Calculated properties

CsCl-type RhIn [Pm-3m] (+1.5% equibiaxial strain in (001)) was studied in SG4, where its calculated E<sub>gap</sub> equals 0.00 eV.

ZrTiTe6 [P-1] was studied in HSE06+D3(BJ), where its calculated E<sub>gap</sub> equals 0.00 eV.

Within PBEsol+SOC, lithium niobate-type zinc metagermanate is found to have a calculated E<sub>gap</sub> of 1.71 eV.

SbInO<sub>3</sub> [Pnma] (sheared by +3.6% between the [010] and [001] axes) was studied in GW (G₀W₀@r2SCAN), where its calculated E<sub>gap</sub> equals 2.85 eV.